Si-I, germanium–silicon defect pair (Ge_Si–Siᵢ), net spin 1 μB at charge +1 and 0 μB at charge 0, in a metastable form at charge +1 by HISS (remark: it has rearranged away from the named sites; one charge is never the lowest (negative U); such values missed their lab check) → emission width at 0 K (electron capture at charge +1) 0.13 eV, emission width at 0 K (hole capture at charge 0) 0.12 eV
α-cristobalite SiO₂(101) surface with 4.9 single silanol groups per nm², band of the Si-O stretch of O bonded to Hf and Si (mixed with the Hf-O stretch of O bonded to Hf and Si; one mode per cell) at the reacting site after the step O-HfCl3* + H2 → O-HfHCl2* + HCl (earlier: HfCl4 binds at O-H and loses Cl as HCl), 1.6 nm² cell by r2SCAN+rVV10 (remark: not checked against measurements; the product may have lower forms) → infrared intensity (per cell, field normal to the surface) 280 km/mol
reaction Si(CH3)(N(C(CH3)(NCH(CH3)2))(CH(CH3)2))* → SiN(C(CH3)(NCH(CH3)2))(CH(CH3)2)* + CH3* on Co(0001) by harmonic transition-state theory on RPBE//rev-vdW-DF2 → log10 of the forward rate constant in s⁻¹ (200 °C) -8.3, log10 of the forward rate constant in s⁻¹ (300 °C) -4.7, log10 of the forward rate constant in s⁻¹ (400 °C) -2.2, log10 of the backward rate constant in s⁻¹ (300 °C, per site at unit coverages) -5.7
gas-phase protolysis Pt(CH2CHCH2)2 + CH3C(O)OH → Pt(CH2CHCH2)(CH3C(O)O) + CH3CHCH2 by PBE0-D3(BJ)//ωB97X-D3(BJ) (remark: the same calculation in ωB97M-V missed its lab check on transition metals' reaction enthalpies) → reaction enthalpy at 298 K 1.0 kJ/mol
the (101) surface of rutile (P42/mnm) GeO2, with water at a chemical potential of -1.0 eV from a free molecule's energy at 0 K, lowest termination found by r2SCAN+rVV10 (remark: this method missed its lab check) → surface energy 1.08 J/m²
the gas-phase ion-pair formation e⁻ + BH(iPr)2 → BH(iPr)⁺ (rearranged) + iPr⁻ + e⁻ by PBE0-D3(BJ)//ωB97X-D3(BJ) (remark: not checked against measurements) → thermochemical threshold energy at 0 K 11.00 eV
Cr at the Σ17 (530)[001] symmetric tilt grain boundary in bcc Mo, one solute atom per 0.87 nm² by r²SCAN (remark: not checked against measurements) → free-surface segregation energy from a substitutional site in bulk Mo (negative if bound) (solute left where the cleavage finds it) -0.47 eV
As_Si substitutional defect at the coincidence-site interface of B20-type CoSi(001) and N-terminated TiN(111), one solute atom per 1.15 nm², matched at 6:15 surface cells, rotated by 0°, TiN strained by 1.5% and -2.4% by r²SCAN (remark: this method missed its lab check; an idealized interface, with no sites tried inside the TiN; r2SCAN probably overstates its magnetism; may not be fully relaxed; the host has moments that may be an artifact; the interface was relaxed in a higher electronic state) → Rice-Wang change in the work of separation per solute atom (negative if embrittling) (solute on the CoSi fracture surface) -1.05 eV, change in the work of separation per area (solute on the CoSi fracture surface) -0.15 J/m²
the aqueous oxidation of the Si-P bond of SiH2(OH)-PH2 (a cluster model of phosphorus-doped silicon) by peracetic acid with HF, 3 further explicit waters, etchant at 1 mol/L, its parts already together, multistep oxidation by ωB97M-V/C-PCM//B3LYP-D4 (remark: this method missed its lab check) → Gibbs energy of the reactant complex relative to the separated reactants (25 °C) 35.4 kJ/mol, Gibbs energy of the intermediate relative to the separated reactants (adduct, 25 °C) 66.5 kJ/mol, Gibbs energy of the second transition state relative to the separated reactants (P-O forms, Si-P breaks, O-O breaks and 2 H transfers, 25 °C) 95.8 kJ/mol, Gibbs energy of the product complex relative to the separated reactants (25 °C) -417.3 kJ/mol
zinc-blende Si₀.₅Ge₀.₅ (No. 216), manganese interstitial (Mnᵢ), an ordered alloy, charge +2, spin 5/2, about Td symmetry, nucleus: Ge with 4 Si at 2.40 Å, 4.91 Å from the atom with the most spin, mean of 4 alike by DD-PBE0 on HSE06 geometries → net spin on the atom (in its Voronoi cell) 0.024 electrons
near-interface N vacancy in Si₃N₄/Si(001), 0.3 Å into the amorphous Si3N4 from interface 1 by TASK (remark: one site in one model; shallow levels aren't counted; the defect moves or rebonds away from this site) → stable charge across the gap of Si 1 e
interstitial H at the (103)[010] symmetric tilt grain boundary in C11b WSi₂, one solute atom per 1.00 nm² by PBEsol (remark: not checked against measurements) → segregation energy from an interstitial site in bulk WSi2 (negative if bound) (most stable site) -0.13 eV
HfZrO4 (Pc), Al on Hf's site next to N on O's site, polar orthorhombic phase, Hf and Zr in alternate (001) planes, charge +3, spin 1/2, on the O site with 2 Hf and 1 Zr at a mean 2.11 Å, about C1 symmetry, nucleus: O with 1 N at 1.32 Å, 1 Hf at 2.16 Å and 1 Zr at 2.54 Å, 1.32 Å from the atom with the most spin by r2SCAN on HSE06 geometries → quadrupole coupling eQVzz/h of ¹⁷O -11.5 MHz, net spin on the atom (in its Voronoi cell) 0.224 electrons
amorphous Al2O3 with 7.2 F per nm², etch step *AlF + *O + HF(g) + HF(g) → *AlF-F + *O-H + HF(g) (HF splitting its H-F bond over AlF and O, with a second HF as the proton's relay), at a site with one Al that starts bonded to F at 1.78, O at 1.80, O at 1.88, O at 1.88 and O at 1.88 Å, 1.11 nm² cell by RPBE//r2SCAN+rVV10 (remark: not checked against measurements; one patch of a glass that a learned potential made; one site of one small amorphous model; the surface is metastable, as it has a lower form) → co-adsorption energy of both molecules before reaction (negative if bound) -1.37 eV, reaction energy (from the separated reactants to the separated products) -0.82 eV, reaction energy (from the separated reactants to the adsorbed products, before desorption) -1.21 eV
MoP (No. 187), Ga solute, rich limits set by the pure elements or spontaneous vacancies, ignoring other compounds by RPBE on r2SCAN geometries (remark: the same calculation in r2SCAN missed its lab check) → equilibrium activation energy of diffusion by P vacancies, from its most stable site (Mo-rich) 3.36 eV, equilibrium activation energy of diffusion by P vacancies, from its most stable site (P-rich) 4.61 eV
formation of 2 NH₂* from N₂H₄* on Ru(0001) at a precoverage of 2.0 CH₂CHCHCH₂ nm⁻², 1.02 nm² cell by harmonic transition-state theory on r2SCAN+rVV10//rev-vdW-DF2 (remark: the same calculation in rev-vdW-DF2 missed its lab check on clean surfaces' barriers; any barrier to entering the layer is left out) → log10 of the reaction probability per collision from the gas (300 °C, if the layer doesn't block it) 0.0
boron interstitial in the subsurface region of Cu(100), 1.7 B atoms/nm², most stable site up to 2.15 Å deep by rev-vdW-DF2 (remark: a host atom moved far off its site; metastable, as a structure with a displaced host atom lies lower) → largest displacement of a host atom 1.32 Å, strain energy of the host lattice 1.02 eV
one Cs atom on free-standing monolayer 1H-MoSe2 with two neighbouring empty Se columns, at the transition state for passing through by r2SCAN+rVV10 → distance from the sheet's mid-plane 1.03 Å, Bader charge of Cs 0.68 e, Hirshfeld moment of Cs 0.01 μB, net spin moment 1 μB, shortest Cs-Mo distance 2.99 Å, shortest Cs-Se distance 3.14 Å
Hf(CH3)(NH3)Cp2 adsorbed on Hf/N-terminated HfN(100) by rev-vdW-DF2 → shortest bond from adsorbate C to surface Hf 2.38 Å, longest Hf-C bond length within the adsorbate 2.53 Å, longest C-C bond length within the adsorbate 1.54 Å, Hf-H bond length within the adsorbate 2.16 Å, C-H bond length within the adsorbate 1.17 Å, Hf-N bond length within the adsorbate 2.37 Å
ZrO₂(1̄11) (monoclinic, clean surface), C atom (in C3H7O; bonded to H, O and 2 C) of reacted Ti(OiPr)4 (split into C9H21O3Ti (on O and Zr) and C3H7O (on Zr)), coverage 0.56 per nm² by r2SCAN on r2SCAN+rVV10 geometries (remark: other products may be lower) → Bader charge of C (ground state) 0.62 e, Bader charge of C (with the core hole, counting its charge) -0.49 e, adsorbate's gain of Bader electrons with the core hole (which overstates the charge transfer) 0.18
zinc-blende GaP, osmium atom occupying a gallium lattice site (Os_Ga), charge 0, spin 1/2, about C3v symmetry, nucleus: P with 4 Ga at 2.36 Å, 5.88 Å from the atom with the most spin, mean of 3 alike by PBEsol on HSE06 geometries → net spin on the atom (in its Voronoi cell) 0.013 electrons
monoclinic HfO₂, scandium atom occupying a hafnium lattice site (Sc_Hf), charge +1, spin 1, about C1 symmetry, nucleus: O with 2 Hf at 2.04 to 2.07 Å and 1 Sc at 2.16 Å, 2.56 Å from the atom with the most spin by r2SCAN on HSE06 geometries (remark: a lower, rearranged state exists; in a test radical the isotropic part was over 25% off the all-electron value) → isotropic ¹⁷O hyperfine coupling a -11.1 MHz, axial ¹⁷O hyperfine coupling b (A∥ = a + 2b) -10.5 MHz
polar orthorhombic (Pca21) Hf0.75Zr0.25O2 with Ge on 6.25% of the cation sites, stress-free, one quasi-random Hf23Zr7Ge2O64 cell by PBEsol (remark: not checked against measurements) → mean optical permittivity 5.19
amorphous In-Zn oxide (In:Zn = 1:1), O atom (bonded to 4 In; to 3 In without the defect; 3.46 Å from the defect) at interstitial H (charge +1; as a hydroxyl; nearest metals Zn at 2.5 Å, Zn at 2.6 Å, Zn at 2.6 Å, In at 2.6 Å and In at 2.8 Å) by r²SCAN (remark: such values missed their lab check; a learned potential made the glass) → quadrupole coupling C_Q of ¹⁷O -2.43 MHz, field-gradient asymmetry η 0.39